compound, symmetry, functional, remark, ΔE_mix vs. P3m1 SbSeCl and P3m1 SbSeBr [meV/atom]
Sb4Se4BrCl3, "P3m1, no. 156", HSE03, doubtful: it includes the strain energy of another functional's geometry, -0.312